Compound & Space group & System & observed & Method & Formation energy from the elements [eV per atom] \\
\hline
Mn2Pd3 & I4/mmm & - & - & r²SCAN & -0.48 \\
HfSe₂S & P2₁/m, #11 & - & - & r²SCAN & -1.25 \\
4H-RuBaO₃ & - & - & - & r²SCAN & -2.05 \\
RhSr₄SbO₈ & Cmmm, #65 & no spin & - & r²SCAN & -2.41 \\
V₃Zr₃C & Fd3̄m, #227 & - & - & r²SCAN & -0.23 \\
Ruddlesden–Popper Sr3V2O7 & I4/mmm & - & - & r²SCAN & -3.04 \\
Heusler InPt₂Sc & - & - & - & r2SCAN+rVV10 & -1.01 \\
YGd₃O₆ & R3̄, #148 & - & - & r²SCAN & -3.74 \\
antiperovskite Mg₃AsN & - & - & - & r²SCAN & -0.89 \\
BiAuNa₂ & Cmcm, #63 & - & - & r²SCAN & -0.46 \\
Rh₂MgP & Pnma, #62 & - & - & r²SCAN & -0.79 \\
VCaSiO₅ & P2₁/c, #14 & - & - & r2SCAN+U & -3.06 \\
SnGa₄Sb₂Te & I4̄2m, #121 & - & - & r2SCAN+rVV10 & -0.19 \\
cotunnite-type SrH₂ & Pnma, #62 & - & formation enthalpy = -177 kJ/mol & r²SCAN & -0.66 \\
CoMnP₂ & Pmc2₁, #26 & - & - & r²SCAN & -0.52 \\
TiNb4S8 & P63/mmc & - & - & r2SCAN+rVV10 & -1.45 \\
ZnMg₃O₄ & Pm3̄m, #221 & - & - & r²SCAN & -2.64 \\
alpha-CdSO₄ & - & - & formation enthalpy = -926.17 kJ/mol (298 K) & r²SCAN & -1.53 \\
SiTeS & P2₁/c, #14 & - & - & r²SCAN & -0.41 \\
Pd₂La₂O₅ & P4₂/m, #84 & - & - & r2SCAN+rVV10 & -2.46 \\
Ni6SnTe2 & I-4m2 & - & - & r²SCAN & -0.08 \\
Pt₂CaSi & P6₂22, #180 & - & - & r²SCAN & -1.07 \\
CaV4O6 & P21/m & - & - & r2SCAN+U & -2.54 \\
Nb₃CrS₆ & P6₃22, #182 & - & - & r2SCAN+rVV10 & -1.34 \\
tetragonal TiMg₂O₄ & - & - & TiMg2O4 (Fd-3m): formation enthalpy = -2164 kJ/mol (298 K) & r²SCAN & -3.16 \\
BiAgP₂S₆ & P1̄, #2 & - & - & r2SCAN+rVV10 & -0.35 \\
Mo₂GdLiO₈ & P2/c, #13 & - & - & r2SCAN+U & -2.48 \\
AlB2-type Ga₂Ba & - & - & - & r2SCAN+rVV10 & -0.58 \\
cubic SnSrO₃ & - & - & - & r²SCAN & -2.45 \\
GaSe₂ & P1̄, #2 & - & - & r2SCAN+rVV10 & -0.49 \\
BaMnC & P4/nmm & - & - & r2SCAN+rVV10 & -0.04 \\
Co₂Zr₈N & C2/m, #12 & - & - & r²SCAN & -0.47 \\